Hf1 Sb4 Sr2 Zr1 (space group P2/m); PET-MAD-S 1.6 (machine-learned potential); heat of formation -0.97 eV/atom
Ag3 Pt1 (space group Pm3̄m); WC (remark: doubtful: it includes the strain energy of another functional's geometry); heat of formation 0.01 eV/atom
ordered Sn₀.₁Ge₀.₉ (space group I4̄m2); vdW-DF-cx (remark: doubtful: it includes the strain energy of another functional's geometry); heat of formation 0.03 eV/atom
Ag1 Pb1 Sr1 (space group P6̄2m); r²SCAN; heat of formation -0.43 eV/atom
Al4 In2 N3 P3 (space group P3m1); WC (remark: doubtful: it includes the strain energy of another functional's geometry); heat of formation -0.51 eV/atom
Ag1 Fe2 Mg3 (space group P4/mmm); MACE-MPA-0 (machine-learned potential); heat of formation 0.15 eV/atom
Rh3Co4Ni (space group Pm); BEEF-vdW (remark: doubtful: it includes the strain energy of another functional's geometry); heat of formation 0.08 eV/atom
As3 Ca2 Pd4 Sb1 (space group P4̄m2); r²SCAN; heat of formation -0.76 eV/atom